With r2SCAN, we obtain for a neutral Al vacancy in KAlSiO4 (I-4) (28-atom cell) a net spin magnetisation per cell of 3.001 Bohr magnetons and a largest on-site spin moment of 0.518 Bohr magnetons.